Computed values

At the BEEF-vdW level, Ti₄PtCu (space group P4/mmm) shows an atomic volume of 16.0 Å^3/atom.